r2SCAN gives the (001) surface of Mn2Tl3As2 (I4/mmm) a surface energy of 0.21 J/m². r2SCAN predicts that MgCr<sub>3</sub>S<sub>4</sub> (C2/c) has a volume of 16.9 Å³ per atom. r²SCAN+rVV10 predicts that HgMoSe2 (R3m) has a volume of 22.4 Å³ per atom. r²SCAN+rVV10 predicts that ZrO(NO<sub>3</sub>)<sub>2</sub> (zirconium(IV) oxynitrate) (P2<sub>1</sub>) has a magnetic moment of 0.00 μB per atom. HSE06 predicts that CuO (Pbcm) has a mean altermagnetic splitting in HSE06 of 0.016 eV. PBEsol+DMFT at 600 K with a fixed double counting gives MgFeTe2 (P-3m1) (double counting: fixed, bands: pbesol, kelvin: 600) a magnetic ions' share of the states at the poorer edge of the gap by DMFT, taken as 0 if there is no gap or a wide band sets it of 0.00 % and a mean lasting moment of the Fe atoms by DMFT of 3.09 μB. r2SCAN predicts that Ge<sub>2</sub>ReO<sub>6</sub> (P-31m) has a gain of a spin spiral over the lowest collinear order of 1.9 meV per magnetic atom, a twist of the spin spiral of 546 ° per nm, a period of the spin spiral of 7 Å and an angle from collinear of the spiral's nearest spins that turn of 79 °. r2SCAN predicts that the (10-2) surface of Li4Mn3Cr(PO4)4 (Pm) (remark: may be polar) has a surface energy of 0.80 J/m².